amorphous In-Ga-Zn oxide (In:Ga:Zn = 4:2:3), Zn atom (bonded to 4 O; 2.71 Å from the defect) at an O vacancy holding one H (charge +1; as H on metal; the missing O was bonded to 2 In and 2 Ga; nearest metals Ga at 1.8 Å, Ga at 2.1 Å, In at 2.5 Å, In at 2.5 Å and Zn at 3.2 Å) by HSE06 on r2SCAN geometries (remark: such values missed their lab check; a learned potential made the glass; the sign means little, as η is near 1) -> quadrupole coupling C_Q of ⁶⁷Zn -22.2 MHz
a-SiO2 (4.1 OH/nm²), band of the antisymmetric C-H stretch of CH3 bonded to O (4 modes per cell) at the reacting site after the step O-H* + SiPh(OMe)3 → O-SiPh(OMe)2* + MeOH, cell area 1.5 nm² by rev-vdW-DF2 (remark: such values missed their lab check in r2SCAN+rVV10; one small patch, and a learned potential made the glass; the product may have lower forms) -> harmonic wavenumber (intensity-weighted mean) 3007 cm-1
bare molybdenum(110), MoO2Cl2 adsorbed on a full inhibitor layer of thiophene (bound by thiophene → C4H4S*; 2.6 per nm²), less one molecule per cell,, 1.54 nm² supercell by transition-state theory on r2SCAN+rVV10 (remark: not checked against measurements; with estimated vibrations) -> Arrhenius activation energy of molecular desorption (400 °C) 5.39 eV, log10 of the prefactor of molecular desorption in s⁻¹ (400 °C) 18.2, log10 of the rate constant of molecular desorption in s⁻¹ (250 °C) -33.8, log10 of the rate constant of molecular desorption in s⁻¹ (400 °C) -22.2, log10 of the rate constant of molecular desorption in s⁻¹ (550 °C) -14.8
beta-Si3N4 (0001) surface bearing 6.0 NH2 and 6.0 NH per nm², etch step (*N)2(*NH)Si(NH2) + HI(g) → (*N)2(*NH)SiI + NH3(g) (HI replacing NH2), 1.50 nm² surface cell by r2SCAN+rVV10 -> zero-point correction to the reaction energy (from the separated reactants to the separated products) 0.07 eV
RhHCl2 adsorbed on the Rh (111) facet by r2SCAN+rVV10//rev-vdW-DF2 (remark: the same calculation in rev-vdW-DF2 missed its lab check; the slab's lower magnetic state isn't used) -> formation energy (against Rh(s), HCl(g) and H2(g)) -2.04 eV
amorphous Al2O3 surface with an OH density of 7.2 nm⁻², reaction SiH3Me → SiH2Me* + H* (SiH3Me = methylsilane), 1.11 nm² supercell by ωB97M-V//r2SCAN+rVV10 (remark: not checked against measurements; one patch of a glass that a learned potential made; the slab has a lower form) -> reaction energy (from the separated reactants to the adsorbed products) 0.26 eV
C49 HfSi2 [Cmcm] by optB88-vdW//rev-vdW-DF2 (remark: not checked against measurements) -> harmonic free energy of formation at 200 °C -0.465 eV/atom, harmonic free energy of formation at 300 °C -0.463 eV/atom, harmonic free energy of formation at 400 °C -0.462 eV/atom
Ti-doped tetragonal ZrO2 (P42/nmc) with 12.5% of the cation sites substituted, epitaxially strained to the (111) plane of the polar phase at +2% biaxial strain, in its own lowest-energy orientation, single Zr28Ti4O64 SQS by DFT (LDA) (remark: not checked against measurements; the tetragonal cell is distorted, and is tetragonal only on average) -> mean optical permittivity 5.67
the aqueous conversion of [Si(C6H4O2)2(OH)]⁻ (trigonal bipyramidal, singlet, ligand bound by 4 phenolic O) to [Si(C6H4O2)(C6H5O2)(OH)2]⁻ (trigonal bipyramidal, singlet, ligand bound by 3 phenolic O, protonated at phenolic O), balanced by liquid water; ligand, in any protonation state: catecholate by r2SCAN-D4/SMD//B3LYP-D4 with no outer waters (remark: not checked against measurements) -> standard Gibbs energy change at 25 °C 25.5 kJ/mol
F_O defect in amorphous InGaZnO4 with a low mass density of 5.24 g cm⁻³, site-averaged, EF at the CBM, relative to ½F2 and ½O2 by DD-PBE0 (remark: a learned potential made the glass; not checked against measurements; some of its traps are shallow in r2SCAN, and may ionise in a larger cell) -> formation energy (charge -1) -0.19 eV
decomposition of adsorbed Ta(NH2)Br5 to adsorbed Ta(NH2)Br4 and adsorbed Br on the nitrogen-terminated (10-11) face of ε-TaN by optB88-vdW//rev-vdW-DF2 (remark: the same calculation in rev-vdW-DF2 missed its lab check; no saddle, as the path falls straight to the products; a reactant or product has no intact minimum; further bonds break past the saddle) -> energy of the proposed path's top above the adsorbed reactant 0.03 eV
tetragonal WSi2 [I4/mmm], jump of one host Si atom into a neighboring Si vacancy, hop length 2.58 Å, hop vector (0, 0, 0.33) in units of the lattice vectors a, b, c by r2SCAN + a wind-force scattering model (remark: this method missed its lab check; the scattering model may not suit this case; its sign is often wrong in transition metals) -> electron-wind coefficient K, the wind's effective charge times the resistivity (negative if pushed along the electron flow) (current along the jump) 51 μΩ cm
amorphous indium-gallium oxide (1:2 In:Ga), O atom (bonded to 2 In and 2 Ga at 1.92 to 2.23 Å), non-defective cell, melt-quench realization 2 by HSE06 on r2SCAN geometries (remark: such values missed their lab check; a learned potential made the glass) -> quadrupole coupling C_Q of ¹⁷O 1.61 MHz
Si(111) covered by 1 ML H (one per top Si atom), etch step (*Si)SiCl3 + Cl(g) → *Si• + SiCl4(g) (Cl• breaking the last Si-Si back bond), 1.15 nm² surface cell by r2SCAN+rVV10 (remark: this method missed its lab check on barriers; a barrierless path may exist; a lower path may exist; semilocal DFT tends to lower or remove radicals' barriers; the saddle covers only part of the step; the saddle may be that of another motion) -> activation barrier (from the adsorbed state) 0.01 eV, reverse barrier (from the adsorbed products) 1.62 eV, overall barrier (largest rise from any state to a later one, desorption included) 0.31 eV
Lu-doped polar orthorhombic HfO2 (Pca2₁) with Lu on 6.25% of cation sites and charge-compensating vacancies on 1.56% of O sites, zero stress, one Hf30Lu2O63 special quasirandom structure (SQS) by HSE06 on r2SCAN+rVV10 geometries (remark: not checked against measurements) -> calculated band gap (counting any defect levels) 4.96 eV
the gas-phase dissociative electron attachment e⁻ + 1-C4H8 → allyl⁻ + CH3, parent molecule: 1-butene, allyl: allyl radical by B2GP-PLYP-D3(BJ)//ωB97X-D3(BJ) (remark: not checked against measurements) -> thermochemical threshold energy at 0 K 2.62 eV
thermal ALD of Ru on Ru(0001) from RuF5, then HI, then H2, doses: 10 Pa for 2 s then 100 Pa for 10 s then 100 Pa for 10 s, with 5 s purges by a mean-field microkinetic model on optB88-vdW//rev-vdW-DF2 (worse than guessing on published processes) (remark: this model missed its lab check; self-limited growth) -> net Ru growth per cycle (100 °C) 1.4 atoms/nm², net Ru growth per cycle (400 °C) 0.74 atoms/nm²
perfect crystal of fcc Cu, strained in tension perpendicular to (310) at 0 K, lateral lattice vectors frozen, shear not allowed, minimal cell and hence no slip, tensile stress > 0 by DFT-r2SCAN -> normal stress (at 18% strain) 20.9 GPa, normal stress (at 21% strain) 22.2 GPa, normal stress (at 24% strain) 23.1 GPa, normal stress (at 27% strain) 23.7 GPa, normal stress (at 30% strain) 23.9 GPa, normal stress (at 33% strain) 24.0 GPa
VSi2 [P6222], interstitial Si, in an open site, not as a dumbbell, lowest such form found by RPBE + dilute-defect thermodynamics with r2SCAN vibrations (remark: not checked against measurements) -> log10 of the equilibrium concentration per lattice site at 400 °C (stoichiometric crystal) -30.4, log10 of the equilibrium concentration per lattice site at 400 °C (0.2 at.% excess Si) -25.0, log10 of the equilibrium concentration per lattice site at 400 °C (0.2 at.% excess V) -34.0
the aqueous cleavage of the Si-B bond of SiH2(OH)-BH3⁻ (a cluster model of boron-doped silicon) by F⁻, 3 further explicit waters, etchant at 1 mol/L, direct path with no adduct by ωB97M-V/SMD//B3LYP-D4 (remark: this method missed its lab check; the change with temperature is unreliable; continuum solvation is poor at so high a charge) -> Gibbs energy barrier at 80 °C (largest rise from the reactants or any minimum reached first) 169.6 kJ/mol, log10 of the Eyring rate per bond in s⁻¹ (80 °C, 1 mol/L of etchant) -12.2
gas-phase dissociative electron attachment e⁻ + Pt(cod) → Pt⁻ + cod, cod: 1,5-cyclooctadiene by r2SCAN-D4//ωB97X-D3(BJ) (remark: not checked against measurements) -> thermochemical threshold energy at 0 K 0.73 eV
reaction Ta(N(CH3)2)5(g) + 3 Al(CH3)3(g) → Al3Ta(s) + 5 CH3NCH2(g) + 2 C2H6(g) + 5 CH4(g) by rev-vdW-DF2 (remark: this method missed its lab check, putting depositions too far uphill) -> electronic reaction energy 1.16 eV, reaction free energy with each gas at 1 bar (200 °C) -3.78 eV, reaction free energy with each gas at 1 bar (300 °C) -4.74 eV, reaction free energy with each gas at 1 bar (400 °C) -5.69 eV
TiO2:Al,H (rutile, 2 Al_Ti + 2 H_i in 8 f.u.), lowest-energy configuration found, zero stress, space group P1 by DFT-PBEsol (remark: not checked against measurements) -> lowest zone-center optical phonon (26-atom cell, no LO-TO splitting) 100 cm-1, highest zone-center optical phonon (26-atom cell, no LO-TO splitting) 3191 cm-1
amorphous 5:1:3 indium-gallium-zinc oxide, O atom (neighbours Ga at 1.84 Å (which has 5 O), In at 2.10 Å (5 O), In at 2.11 Å (5 O)), quenched sample no. 4, free of defects, convolved with a 1 eV broadening function, energies calibrated on the observed peak of ZnO by LAK with a full core hole on r2SCAN geometries (remark: such values missed their lab check; a learned potential made the glass) -> onset of the O K-edge absorption (where the cross-section reaches 0.25 Mb) 531.89 eV, centroid of the O K-edge absorption (over 528 to 548 eV) 538.41 eV, peak energy of the O K-edge absorption (1st of 3 peaks) 534.8 eV, peak energy of the O K-edge absorption (2nd of 3 peaks) 536.4 eV, peak energy of the O K-edge absorption (3rd of 3 peaks) 538.1 eV